Calculated properties

We ran r²SCAN on Hg substituting for Al (site 2 of 5) in NbWAl10 in P312 (1 in 40) and found that its substitution energy is 2.04 eV.
We ran HSE on Y substituting for Sr in SrAg4Zn in P3m1 (1 in 9) and found that its substitution energy is 0.21 eV.
When Hg at the In position (site 6 of 7) in GaIn₇As₆Sb₂ in #6 (on 1 of 14 sublattice sites) is calculated with r²SCAN+rVV10+SOC (remark: doubtful: it includes the strain energy of another functional's geometry), the substitution energy is 1.20 eV.
We ran optB88-vdW on Al at the Zn position in ZnCa₂SrO₄ in #63 (on 1 of 4 sublattice sites) (remark: doubtful: it includes the strain energy of another functional's geometry) and found that its substitution energy is -1.91 eV.
When Sn at the Cd position in In₂CdO₄ in #141 (on 1 of 4 sublattice sites) is calculated with HSE (remark: doubtful: it includes the strain energy of another functional's geometry), the substitution energy is 0.77 eV.
We ran SOGGA11 on P substituting for S in AgCu2GaS4 in I-42m (1 in 16) (remark: doubtful: it includes the strain energy of another functional's geometry) and found that its substitution energy is 0.78 eV.
When Si at the Al position in AlGaIn₂As₄ in #156 (on 1 of 4 sublattice sites) is calculated with PET-MAD-S 1.6 (machine-learned potential), the substitution energy is 1.37 eV.
When O at the N position in Ba₂NH in #160 (on 1 of 7 sublattice sites) is calculated with r²SCAN, the substitution energy is -3.42 eV.